Simulation summary

PaMn$_{2}$Si$_{2}$C (P4/mmm)
functional: r²SCAN
volume per atom: 13.8 A^3/atom

Ti$_{2}$TaTe$_{6}$ (C2/m)
functional: r²SCAN+rVV10
imaginary part of the interband dielectric function at 3 eV: 9.5
imaginary part of the interband dielectric function at 5 eV: 8.2

Cs$_{3}$PbCd$_{2}$Br$_{9}$ (P$\bar{3}$m1)
functional: r²SCAN+rVV10
energy above the convex hull: 19 meV atom⁻¹
E$_{coh}$: 2.91 eV/atom
crystallographic density D$_{x}$: 4.84 g/cc
formation energy with SOC: -1.455 eV/atom

Ca$_{8}$SbAs$_{5}$ (I$\bar{4}$)
functional: r²SCAN+rVV10
Fermi-level DOS projected onto Ca 3d orbitals (per eV per Ca atom): 0.27
Fermi-level DOS projected onto Sb 5s orbitals (per eV per Sb atom): 0.006
Fermi-level DOS projected onto Sb 5p orbitals (per eV per Sb atom): 1.99
Fermi-level DOS projected onto As 4s orbitals (per eV per As atom): 0.005
Fermi-level DOS projected onto As 4p orbitals (per eV per As atom): 1.01

FePd$_{3}$ (P6$_{3}$/mmc)
functional: r²SCAN
volume per atom: 14.4 A^3/atom

YbTaH$_{7}$ (P2$_{1}$/m)
functional: r²SCAN
CIE L*: 52
CIE 1976 a* coordinate: 2
b*: 4
CIELAB chroma C*: 4

RaThP$_{2}$ (R$\bar{3}$m)
functional: r²SCAN+rVV10
ab-plane hole mass: 0.61 m0
m$_{h}$* along c: 0.78 m0

Al$_{4}$GeS$_{4}$ (Pa$\bar{3}$)
functional: r²SCAN
electron occupation of the 3p subshell per aluminum atom: 1.6
electron occupation of the 4s subshell per germanium atom: 1.2
germanium 4s band centre (filled states only, valence band top at zero): -7.59 eV
electron occupation of the 4p subshell per germanium atom: 3.3
germanium 4p band centre (filled states only, valence band top at zero): -1.14 eV
electron occupation of the 3p subshell per sulfur atom: 4.7